DFT results

La<sub>2</sub>AlGe<sub>2</sub> [P4/mbm, #127]; LDA; average DOS within approximately ±0.4 eV of the Fermi level 0.456 states/eV per atom
RhHg<sub>2</sub> [P4/mmm, #123]; r2SCAN; average DOS within approximately ±0.4 eV of the Fermi level 0.383 states/eV per atom
4Hb-TaSe<sub>2</sub> [P6<sub>3</sub>/mmc, #194], sodium substitutional on tantalum (site 2 of 2), dopant: Na, 6.25%; r2SCAN+rVV10 (remark: doubtful: the cells may differ in a second way, such as a distortion that only some of them made, so their differences needn't come from the stated change); average DOS within approximately ±0.4 eV of the Fermi level 0.480 states/eV per atom
Mg<sub>4</sub>RhAu<sub>2</sub>Ag [R-3m, #166], neutral magnesium vacancy (next to 1 Ag, 4 Au, 6 Mg and 3 Rh), supercell size: 32 atoms; r2SCAN; average DOS within approximately ±0.4 eV of the Fermi level 0.335 states/eV per atom
Zr<sub>2</sub>Sn [Pnma, #62], neutral zirconium interstitial, supercell size: 24 atoms; WC; average DOS within approximately ±0.4 eV of the Fermi level 0.847 states/eV per atom
GeSiC [P-3m1, #164]; MN12-L; average DOS within approximately ±0.4 eV of the Fermi level 0.085 states/eV per atom
Ti<sub>2</sub>VCN<sub>2</sub> [I4mm, #107], neutral vanadium vacancy, supercell size: 30 atoms; PBEsol; average DOS within approximately ±0.4 eV of the Fermi level 0.345 states/eV per atom
ordered Sn<sub>0.2</sub>Ge<sub>0.8</sub> [Cm, #8], aluminum substitutional on tin (site 1 of 2), 1 in every 6 substituted; HSE06; average DOS within approximately ±0.4 eV of the Fermi level 0.129 states/eV per atom
YFeC [P4<sub>2</sub>/mmc, #131], lanthanum substitutional on yttrium, 1 in every 8 substituted; r2SCAN+rVV10; average DOS within approximately ±0.4 eV of the Fermi level 0.645 states/eV per atom; spin polarization P close to the Fermi level -44.87 %; cell spin magnetic moment 13.18 μ_B; highest spin magnetic moment among all atomic sites 1.933 μ_B
Pt<sub>2</sub>PdAu<sub>9</sub> [P4/mmm, #123]; HSE06; average DOS within approximately ±0.4 eV of the Fermi level 0.274 states/eV per atom
Hf<sub>5</sub>AgSn<sub>3</sub> [P6<sub>3</sub>/mcm, #193], neutral tin vacancy, supercell size: 36 atoms; r2SCAN; average DOS within approximately ±0.4 eV of the Fermi level 0.624 states/eV per atom
MgLaNi<sub>2</sub>Ga<sub>2</sub> [P-3m1, #164], neutral gallium vacancy, supercell size: 24 atoms; PBEsol; average DOS within approximately ±0.4 eV of the Fermi level 0.660 states/eV per atom
ordered Mo<sub>0.5</sub>W<sub>0.5</sub>Si<sub>3</sub>C<sub>4</sub> [Amm2, #38]; LDA; average DOS within approximately ±0.4 eV of the Fermi level 0.512 states/eV per atom
YbNiSb [F-43m, #216], cobalt substitutional on nickel, 1 in every 8 substituted; EV93 (remark: 4f moments left out); average DOS within approximately ±0.4 eV of the Fermi level 0.933 states/eV per atom; spin polarization P close to the Fermi level -11.48 %; cell spin magnetic moment 2.778 μ_B; highest spin magnetic moment among all atomic sites 1.400 μ_B
Mg2YAg [F-43m], neutral Y-on-Mg antisite (next to 4 Mg and 4 Y), 32-atom cell; PBEsol; average DOS within approximately ±0.4 eV of the Fermi level 0.549 states/eV per atom
La2Cu2GeSn [P-6m2], Sb substituting for Ge, 1 in 4; HSE06; average DOS within approximately ±0.4 eV of the Fermi level 0.391 states/eV per atom